Simulation summary

1. Fe1 Zn3 (P4/mmm): r2SCAN + spin-orbit coupling MAE per unit volume 0.064 MJ/m³, magnetic anisotropy ΔE 0.021 meV per magnetic atom, μ₀H_a 0.27 T, κ (magnetic hardness) 0.48, theoretical (BH)_max 67 kJ/m³